DFT results

h-InO₃Y was studied in optB88-vdW (remark: doubtful: it includes the strain energy of another functional's geometry), where its ΔH_f equals -2.87 eV/atom. Within r²SCAN, Sc2O3 [R-3c] is found to have a ΔH_f of -3.86 eV/atom. When Sc2O3 (Ia-3) is measured, the formation enthalpy is -1908.7 kJ/mol, or -3.9565 eV/atom (298 K). Within MACE-MPA-0 (machine-learned potential), Co₃Cu₅ [#166] is found to have a ΔH_f of 0.11 eV/atom. Within MACE-MPA-0 (machine-learned potential), Zr2Ru3PdSi3 [Amm2] is found to have a ΔH_f of -0.79 eV/atom. Within GGA-PBEsol, BaInSb [#62] is found to have a ΔH_f of -0.74 eV/atom. Within MACE-MPA-0 (machine-learned potential), Hf2NbSb [P4/mmm] is found to have a ΔH_f of -0.32 eV/atom. Co₃NiPt₂Si₃ [#156] was studied in r²SCAN, where its ΔH_f equals -0.40 eV/atom. F₃HMg₈N₄ [#166] was studied in GGA-PBEsol, where its ΔH_f equals -1.45 eV/atom.